Crystal, Space group, System, Method, Result
wurtzite GaN, P63mc, "Ru on Ga's site, charge 0, spin 1/2, about Cs symmetry", DD-PBE0 on HSE06 geometries, combined contribution of all gallium atoms to the net spin magnetisation 0.07 electrons; combined contribution of all nitrogen atoms to the net spin magnetisation 0.24 electrons; combined contribution of all ruthenium atoms to the net spin magnetisation 0.69 electrons
rutile (TiO2), -, "gallium-hydrogen pair (Ga_{Ti}–H_{i}), charge -1, spin 1/2, about C1 symmetry", HSE06, combined contribution of all gallium atoms to the net spin magnetisation 0.00 electrons; combined contribution of all hydrogen atoms to the net spin magnetisation 0.00 electrons; combined contribution of all oxygen atoms to the net spin magnetisation 0.05 electrons; combined contribution of all titanium atoms to the net spin magnetisation 0.95 electrons
beta-Ga2O3, C2/m, "Os on Ga's site, charge +2, spin 3/2, on the Ga site with 6 O at a mean 2.00 Å, about Cs symmetry", DD-PBE0 on HSE06 geometries, combined contribution of all gallium atoms to the net spin magnetisation 0.07 electrons; combined contribution of all oxygen atoms to the net spin magnetisation 0.83 electrons; combined contribution of all osmium atoms to the net spin magnetisation 2.10 electrons
rutile SnO2, P4_2/mnm, "gallium-niobium pair (Ga_{Sn}–Nb_{Sn}), charge +1, spin 1/2, about Cs symmetry", PBEsol on HSE06 geometries, combined contribution of all gallium atoms to the net spin magnetisation -0.01 electrons; combined contribution of all niobium atoms to the net spin magnetisation 0.00 electrons; combined contribution of all oxygen atoms to the net spin magnetisation 1.03 electrons; combined contribution of all tin atoms to the net spin magnetisation -0.03 electrons